First-principles data

DFT (PBE) gives HfNb2 (P-3m1) a density of states within about 0.2 eV of the Fermi energy of 1.493 states/eV per atom.

DFT (PBEsol) gives monoclinic HfTa2Nb2C5 (Cm) a density of states within about 0.2 eV of the Fermi energy of 0.309 states/eV per atom.

DFT (PBE) predicts that a (11-20)-oriented trigonal CoNiCu surface (P3m1) (6.2 Å thick film) has a density of states within about 0.2 eV of the Fermi energy of 1.048 states/eV per atom, a spin polarization near the Fermi level of -69.91 % and a maximum local spin moment of 2.006 Bohr magnetons.

r2SCAN+rVV10 predicts that a (1 0 0)-oriented tetragonal ThCoSi3 surface (I4mm) (10.3 Å thick film) has a density of states within about 0.2 eV of the Fermi energy of 0.376 states/eV per atom.

DFT (PBEsol) predicts that a (11-20)-oriented hexagonal ZrMoN2 surface (P-6m2) (7.4 Å thick film) has a density of states within about 0.2 eV of the Fermi energy of 0.715 states/eV per atom.

vdW-DF-cx predicts that a (1 0 0)-oriented orthorhombic TiNbO4 surface (Cmmm) (13.2 Å thick film) has a density of states within about 0.2 eV of the Fermi energy of 0.444 states/eV per atom.

r2SCAN meta-GGA gives a (1 1 0)-oriented orthorhombic TiTaGe2Si2 surface (F222) (4.2 Å thick film) a density of states within about 0.2 eV of the Fermi energy of 0.399 states/eV per atom.

DFT (PBEsol) gives the (110) surface of fluorite-type CoSi2 (Fm-3m) (3.8 Å film) a density of states within about 0.2 eV of the Fermi energy of 0.613 states/eV per atom.

DFT-LDA predicts that a (11-20)-oriented hexagonal NiCu surface (P-6m2) (4.9 Å thick film) (remark: doubtful) has a density of states within about 0.2 eV of the Fermi energy of 1.392 states/eV per atom.

DFT (PBEsol) gives a (1 1 0)-oriented C11b tungsten silicide surface (9.1 Å thick film) a density of states within about 0.2 eV of the Fermi energy of 0.531 states/eV per atom.

LDA+U predicts that a 2D form of tetragonal CuSnO2 (P4mm) (4-layer slab) (remark: doubtful) has a density of states within about 0.2 eV of the Fermi energy of 0.364 states/eV per atom.

DFT (PBEsol) gives IrO2 (P42/mnm) a density of states within about 0.2 eV of the Fermi energy of 0.504 states/eV per atom.

LDA (VWN) gives a (1 1 0)-oriented fcc copper surface (11.3 Å thick film) a density of states within about 0.2 eV of the Fermi energy of 0.286 states/eV per atom.

DFT-LDA gives Heusler MnNi2Sb (Fm-3m) a density of states within about 0.2 eV of the Fermi energy of 0.553 states/eV per atom, a mean carrier speed at the Fermi energy of 4.444 10⁵ m/s, a spin polarization near the Fermi level of -11.03 % and a maximum local spin moment of 3.763 Bohr magnetons.

DFT (PBEsol) predicts that cubic nickel disilicide (NiSi2) (Fm-3m) has a density of states within about 0.2 eV of the Fermi energy of 0.305 states/eV per atom and a mean carrier speed at the Fermi energy of 6.801 10⁵ m/s.

DFT (PBEsol) predicts that the (110) surface of Co2PtAl (Pmmm) (4.3 Å film) has a density of states within about 0.2 eV of the Fermi energy of 1.361 states/eV per atom, a spin polarization near the Fermi level of -73.87 % and a maximum local spin moment of 1.579 Bohr magnetons.

DFT (PBEsol) gives the (11-20) face of hexagonal titanium monosulphide (TiS) (P-6m2) (11.4 Å thick film) a density of states within about 0.2 eV of the Fermi energy of 0.743 states/eV per atom.

DFT-LDA predicts that the (11-20) surface of YSc (P-6m2) (10.3 Å film) has a density of states within about 0.2 eV of the Fermi energy of 2.003 states/eV per atom.

DFT (PBEsol) gives a slab cut parallel to the (001) plane of Sr2VO4 (~13 Å thick, outermost Sr replaced by Ca) a density of states within about 0.2 eV of the Fermi energy of 0.403 states/eV per atom, a spin polarization near the Fermi level of 83.87 % and a maximum local spin moment of 0.675 Bohr magnetons.

DFT (PBEsol) predicts that the (100) surface of La3Ni2B2N3 (I4/mmm) (5.6 Å film) has a density of states within about 0.2 eV of the Fermi energy of 0.506 states/eV per atom.

DFT (PBEsol) predicts that a (0 0 1)-oriented B27 iron monoboride surface (5.9 Å thick film) has a density of states within about 0.2 eV of the Fermi energy of 0.607 states/eV per atom, a spin polarization near the Fermi level of -50.22 % and a maximum local spin moment of 1.940 Bohr magnetons.

SCAN gives tetragonal GaAl2 (I4/mmm) a density of states within about 0.2 eV of the Fermi energy of 0.395 states/eV per atom.

DFT (PBEsol) gives a slab cut parallel to the (111) plane of AuIn2 (~11 Å thick, outermost In replaced by Sn) (remark: doubtful) a density of states within about 0.2 eV of the Fermi energy of 0.406 states/eV per atom.

DFT (PBE) predicts that a (0 1 0)-oriented orthorhombic YIrC2 surface (Amm2) (11.6 Å thick film) has a density of states within about 0.2 eV of the Fermi energy of 0.182 states/eV per atom.

DFT (PBE) gives a (1 1 0)-oriented tetragonal Fe2CoNi surface (P4/mmm) (7.2 Å thick film) a density of states within about 0.2 eV of the Fermi energy of 1.163 states/eV per atom, a spin polarization near the Fermi level of -69.69 % and a maximum local spin moment of 2.919 Bohr magnetons.

DFT (PBEsol) predicts that a (0 1 0)-oriented orthorhombic WMo2 surface (Fmmm) (11.1 Å thick film) has a density of states within about 0.2 eV of the Fermi energy of 0.761 states/eV per atom.

rev-vdW-DF2 predicts that a (1 0 0)-oriented orthorhombic TaNiSi2 surface (Pmn21) (8.2 Å thick film) has a density of states within about 0.2 eV of the Fermi energy of 0.442 states/eV per atom.

DFT (PBE) predicts that a (1 1 1)-oriented fluorite-type PtSn2 surface (7.6 Å thick film) has a density of states within about 0.2 eV of the Fermi energy of 0.526 states/eV per atom.

DFT-LDA predicts that the (1 1 0) face of cubic tantalum(IV) carbide (TaC) (F-43m) (5.0 Å thick film) (remark: doubtful) has a density of states within about 0.2 eV of the Fermi energy of 0.279 states/eV per atom.

DFT (PBEsol) predicts that the (11-20) surface of gamma-MoC (P-6m2) (5.8 Å film) has a density of states within about 0.2 eV of the Fermi energy of 0.551 states/eV per atom.

DFT (PBE) predicts that the (100) surface of Cr3B4 (Immm) (4.4 Å film) (remark: doubtful) has a density of states within about 0.2 eV of the Fermi energy of 0.819 states/eV per atom.

DFT (PBEsol) predicts that monoclinic PdNiSi2 (P21/m) has a density of states within about 0.2 eV of the Fermi energy of 0.334 states/eV per atom.